C6 Cd2 N6 Os1 in P-31m, O substituting for N (ON), 1 out of 18 / DFT-r2SCAN / substitution energy -0.15 eV
SrZn3Ga in I4mm, Sn substituting for Ga, 1 in 5 / DFT-PBEsol / substitution energy -0.17 eV
B5P2As2Sb in Imm2, C substituting for B (next to 2 As and 2 Sb), 1 in 25 / r2SCAN+D3(BJ) (remark: doubtful) / substitution energy 2.43 eV
Be17 Zr2 in R-3m, Ti substituting for Zr (TiZr), 1 out of 4 / DFT-r2SCAN / substitution energy 0.57 eV
PbO2 in Pnma, Li substituting for Pb, 1 in 8 / PET-OMAD-S (machine-learned potential) / substitution energy 3.48 eV
Ba1 Ir1 Ni1 Si2 in I-4m2, Pt substituting for Ni (PtNi), 1 out of 5 / DFT-r2SCAN / substitution energy -0.88 eV
Hg4Zn3Te7 in Cm, Cu substituting for Hg (site 4 of 4), 1 in 12 / vdW-DF3-opt1 / substitution energy 0.14 eV
B2 Ca3 Pd1 Pt6 in C2/m, Al substituting for Pt (AlPt), 1 out of 18 / r2SCAN+rVV10+SOC (remark: doubtful: it includes the strain energy of another functional's geometry) / substitution energy 0.41 eV
HfOsP in P31m, S substituting for P (next to 6 Hf and 3 Os), 1 in 9 / MACE-MPA-0 (machine-learned potential) / substitution energy 1.03 eV
Ta1 W7 in P4/mmm, Nb substituting for Ta (NbTa), 1 out of 4 / SOGGA (remark: doubtful: it includes the strain energy of another functional's geometry) / substitution energy 0.11 eV
Al1 Fe2 Ge1 in Pm-3m, Pb substituting for Ge (PbGe) (site 1 of 2), 1 out of 8 / MACE-MPA-0 (machine-learned potential) / substitution energy 3.34 eV
Ag2 O4 Si1 Zn1 in Pc, Hg substituting for Zn (HgZn), 1 out of 4 / DFT-HSE06 / substitution energy 3.18 eV
Ca1 Mg1 O8 Sc4 in R3m, Ag substituting for Ca (AgCa), 1 out of 4 / DFT-HSE06 / substitution energy 6.71 eV
Ta3B2 in P4/mbm, Ag substituting for Ta (6-fold site), 1 in 24 / DFT-r2SCAN / substitution energy 4.74 eV
Al4 Co1 Ni2 Ru1 in P4/mmm, Ir substituting for Ru (IrRu), 1 out of 4 / DFT-PBEsol / substitution energy -0.32 eV
Mg2 O7 Zn5 in Imm2, Al substituting for Zn (AlZn) (site 1 of 3), 1 out of 10 / PET-OMat-S (machine-learned potential) / substitution energy -2.52 eV
Fe3 Mn4 Ni5 in Cm, Pd substituting for Ni (PdNi) (site 5 of 5), 1 out of 15 / DFT-PBEsol (remark: not the ground state; doubtful) / substitution energy 0.36 eV
Sr3AsClBr2 in P4/mmm, S substituting for Br, 1 in 8 / PET-OMat-S (machine-learned potential) / substitution energy 0.88 eV
Al2 Ga5 In1 N8 in P-4m2, S substituting for N (SN) (next to 1 Al and 3 Ga), 1 out of 16 / DFT-HSE06 (remark: doubtful: the cell isn't fully relaxed) / substitution energy 2.09 eV
La8 N1 P3 S3 in R-3m, Te substituting for S (TeS), 1 out of 6 / MACE-MPA-0 (machine-learned potential) / substitution energy 1.55 eV
C4 Hf2 Ti3 in C2/m, B substituting for C (BC) (next to 1 Hf and 5 Ti), 1 out of 12 / r2SCAN+D3(BJ) (remark: doubtful: it includes the strain energy of another functional's geometry) / substitution energy 1.34 eV
Pd1 Pt1 Sn4 in P4/mmm, Ag substituting for Pt (AgPt), 1 out of 4 / PET-OMat-S (machine-learned potential) / substitution energy 1.60 eV
InVO4-V, Te substituting for In (Te_In), 1 out of 4 / DFT-PBEsol / substitution energy 2.08 eV
δ-Pd2Al3 in P-3m1, Lu substituting for Pd (LuPd), 1 out of 12 / DFT-r2SCAN / substitution energy 3.44 eV
Ge3 N8 Si1 Sn2 in Pm, Sb substituting for Sn (SbSn) (site 1 of 2), 1 out of 4 / DFT-r2SCAN / substitution energy 2.00 eV
Ga6 Pd1 Ru5 in C2/m, Cd substituting for Ga (CdGa) (next to 6 Ga, 1 Pd and 7 Ru), 1 out of 12 / DFT-PBEsol / substitution energy 1.72 eV
ZrMn6GaGe5 in P-6m2, Si substituting for Ge (site 4 of 4), 1 in 15 / DFT-r2SCAN / substitution energy -0.11 eV
orthorhombic perovskite ZnGeO3, Ag substituting for Ge (AgGe), 1 out of 8 / DFT-PBEsol / substitution energy 6.36 eV
Ba4 I2 Pb1 Se1 in P2/m, Cl substituting for I (ClI) (site 1 of 2), 1 out of 8 / DFT-HSE06 / substitution energy -0.48 eV
AgP3O8 in C2/m, Pt substituting for Ag, 1 in 4 / DFT-r2SCAN / substitution energy 2.90 eV
Ga5 P3 Se3 in Pm, As substituting for Se (AsSe) (2-fold site), 1 out of 9 / PBEsol+D3 (remark: doubtful: it includes the strain energy of another functional's geometry) / substitution energy 1.45 eV
FeCo3B4 in Pm, Cu substituting for Co (site 1 of 3), 1 in 12 / SevenNet-l3i5 (machine-learned potential) / substitution energy 1.51 eV